- MgMnNiAl in F-43m: r²SCAN E_f -0.19 eV atom⁻¹
- monoclinic chromium tungsten fluoride CrWF₆ in C2/m, no. 12: r2SCAN+U E_f -2.76 eV atom⁻¹
- rhombohedral Ca-Ag-Al compound Ca₃Ag₂Al₇ in R3̄m, no. 166: r²SCAN E_f -0.34 eV atom⁻¹
- orthorhombic CrRbON in I2₁2₁2₁, no. 24: r²SCAN E_f -1.23 eV atom⁻¹